Simulation summary

LDA gives CeCu2Si2 (space group I4/mmm, no. 139) (remark: doubtful: it includes the strain energy of another functional's geometry) an E_form of -0.6 eV atom⁻¹.
PBEsol gives Pb6TeSe3Br4 (space group P1) an E_form of -0.7 eV atom⁻¹.
r2SCAN+rVV10 gives MnPd4Pt (space group C2/m, no. 12) (remark: not the ground state) an E_form of -0.3 eV atom⁻¹.
HSE06 gives Au3Sn3Bi (space group R-3, no. 148) (remark: doubtful: it includes the strain energy of another functional's geometry) an E_form of 0.0 eV atom⁻¹.
r2SCAN+rVV10 gives Y3Pd2Zn (space group P-3m1) an E_form of -0.7 eV atom⁻¹.
PET-OMAD-S+D3(BJ) (machine-learned potential) gives Ba2GeBi2 (space group C2/m, no. 12) an E_form of -0.7 eV atom⁻¹.
r2SCAN predicts that RbNaPb2As2 (space group P3m1, no. 156) has an E_form of -0.4 eV atom⁻¹.
LDA gives PdNiP (space group P4/nmm, no. 129) (remark: doubtful: it includes the strain energy of another functional's geometry) an E_form of -0.5 eV atom⁻¹.